Task: estimate the PBE0-D3(BJ) result for the gas-phase reaction GaI2 → GaI + I.
Answer: Ga-I distance to the leaving ligand in the reactant 2.529 Å, total Wiberg-Mayer bond order to the leaving ligand 1.16, relaxed force constant of the bond that breaks 128 N/m, Bader charge on the leaving ligand in the reactant -0.38 e and electronic dissociation energy to unrelaxed fragments 142 kJ/mol